regular Si-Si bond near the SiO2/relaxed Si0.5Ge0.5(001) interface, 0.7 Å into the Si0.5Ge0.5 from interface 2, total charge 0, reaction: Si-Si + H2O → Si-OH + H-Si | HSE06 + transition-state theory with a kT/h prefactor (remark: one path at one site in one model; not checked against measurements) | log10(k_f/s⁻¹) with zero-point energy correction at 125 °C -8.4 | log10(k_f/s⁻¹) with zero-point energy correction at 400 °C 0.5 | log10(k_reverse [s⁻¹]) at 125 °C, incl. ZPE -6.0 | log10(k_reverse [s⁻¹]) at 400 °C, incl. ZPE 1.9
As atom with a dangling bond and two back bonds to Ga near the boundary between Al2O3 and As-terminated (001) GaAs, 0.7 Å into the GaAs from interface 1, the upper As-terminated (001) face of GaAs against Al2O3, total charge 0, reaction: As-H → H in one of that atom's back bonds | r2SCAN + transition-state theory with a kT/h prefactor (remark: one path at one site in one model; the bonds that change differ from those named; not checked against measurements) | log10(k_f/s⁻¹) with zero-point energy correction at 125 °C -8.3 | log10(k_f/s⁻¹) with zero-point energy correction at 400 °C 0.6
ordinary N atom close to the interface between Si3N4 and the underlying Si(001), 0.1 Å into the Si from interface 1, total charge +1, reaction: H in a bond of the channel → H on the interface's N | HSE06 + transition-state theory with a kT/h prefactor (remark: one path at one site in one model; not checked against measurements) | log10(k_f/s⁻¹) with zero-point energy correction at 125 °C -0.3 | log10(k_f/s⁻¹) with zero-point energy correction at 400 °C 5.4
near-interfacial oxygen vacancy in the SiO2/Si(001) system, 0.0 Å into the Si from interface 1, total charge 0, reaction: Si-Si + NH3 → Si-NH2 + H-Si | r2SCAN + transition-state theory with a kT/h prefactor (remark: one path at one site in one model; the bonds that change differ from those named; may include a change elsewhere in the stack; more than one step, with one saddle converged; not checked against measurements) | log10(k_f/s⁻¹) with zero-point energy correction at 125 °C -10.0 | log10(k_f/s⁻¹) with zero-point energy correction at 400 °C -0.4 | log10(k_reverse [s⁻¹]) at 125 °C, incl. ZPE -4.3 | log10(k_reverse [s⁻¹]) at 400 °C, incl. ZPE 2.9
oxygen vacancy near the a-HfO2/a-SiO2 interface (model 2), 1.2 Å into the amorphous SiO2 from interface 1, total charge 0, reaction: Si-Si + H2 → Si-H + H-Si | r2SCAN+rVV10 + transition-state theory with a kT/h prefactor (remark: one path at one site in one model; an end point may not be fully relaxed; may include a change elsewhere in the stack; not checked against measurements) | log10(k_f/s⁻¹) with zero-point energy correction at 125 °C -18.8 | log10(k_f/s⁻¹) with zero-point energy correction at 400 °C -5.6
Si DB backed by three Si atoms near the Si(001)/HfO2 interface, 0.7 Å into the Si from interface 2, the lower (001) face of Si against HfO2, total charge 0, reaction: Si-H + H2O → Si-OH + H2 | HSE06 + transition-state theory with a kT/h prefactor (remark: one path at one site in one model; an end point may not be fully relaxed; more than one step, with one saddle converged; not checked against measurements) | log10(k_f/s⁻¹) with zero-point energy correction at 125 °C 3.7 | log10(k_f/s⁻¹) with zero-point energy correction at 400 °C 7.7
a Ge dangling bond (backed by two Ge and one O) near the interface of HfO2 on Ge(001), 0.4 Å into the Ge from interface 2, the lower (001) face of Ge against HfO2, total charge +1, reaction: Ge-H → bare Ge + H in a nearby bond | r2SCAN + transition-state theory with a kT/h prefactor (remark: one path at one site in one model; a route with other bond changes is lower; more than one step, with one saddle converged; a carrier stays in the bands, so the reacting atoms have another charge; not checked against measurements) | log10(k_f/s⁻¹) with zero-point energy correction at 125 °C -7.3 | log10(k_f/s⁻¹) with zero-point energy correction at 400 °C 1.2 | log10(k_reverse [s⁻¹]) at 125 °C, incl. ZPE 6.9 | log10(k_reverse [s⁻¹]) at 400 °C, incl. ZPE 9.6
an O vacancy near the interface of HfO2/SiO2 on Si(110), 0.4 Å into the amorphous SiO2 from interface 3, the second interface of SiO2 with HfO2, total charge 0, reaction: Si-Si + H2 → Si-H + H-Si | HSE06 + transition-state theory with a kT/h prefactor (remark: one path at one site in one model; the reactants have a lower arrangement; not checked against measurements) | log10(k_f/s⁻¹) with zero-point energy correction at 125 °C -15.3 | log10(k_f/s⁻¹) with zero-point energy correction at 400 °C -3.5
an O vacancy near the interface of amorphous Y2O3 on amorphous SiO2, 1.3 Å into the amorphous Y2O3 from interface 1, total charge 0, reaction: among the atoms of the O vacancy + H2, a step that breaks Y-O, Y-H, Y-O and Y-H and forms Y-H, Y-O, Y-H and Y-H | r2SCAN + transition-state theory with a kT/h prefactor (remark: one path at one site in one model; a more direct path may be much lower; an end point may not be fully relaxed; more than one step, with one saddle converged; not checked against measurements) | log10(k_f/s⁻¹) with zero-point energy correction at 125 °C -4.4 | log10(k_f/s⁻¹) with zero-point energy correction at 400 °C 2.9
regular Al–O bond, near-interface, Al2O3 on Ge(001), 0.9 Å into the amorphous Al2O3 from interface 1, the upper (001) face of Ge against Al2O3, total charge 0, reaction: Al-O + HF → Al-F + H-O | HISS + transition-state theory with a kT/h prefactor (remark: one path at one site in one model; a route with other bond changes is lower; not checked against measurements) | log10(k_f/s⁻¹) with zero-point energy correction at 125 °C 0.2 | log10(k_f/s⁻¹) with zero-point energy correction at 400 °C 5.7
missing O atom near the interface of amorphous La2O3 with amorphous SiO2, 6.1 Å into the amorphous La2O3 from interface 1, total charge +2, reaction: H in the O vacancy + H on a nearby anion → the vacancy + H2 | r2SCAN + transition-state theory with a kT/h prefactor (remark: one path at one site in one model; not checked against measurements) | log10(k_f/s⁻¹) with zero-point energy correction at 125 °C -0.5 | log10(k_f/s⁻¹) with zero-point energy correction at 400 °C 5.2
interfacial Ge dangling bond (Si₂Ge back-bonds) at SiO2 on unstrained Si0.25Ge0.75(001), 0.9 Å into the Si0.25Ge0.75 from interface 1, total charge 0, reaction: Ge• + H2O → Ge-OH + H | LC-ωPBE + transition-state theory with a kT/h prefactor (remark: one path at one site in one model; the released atom ends up bonded, not free; not checked against measurements) | log10(k_f/s⁻¹) with zero-point energy correction at 125 °C -0.6 | log10(k_f/s⁻¹) with zero-point energy correction at 400 °C 5.1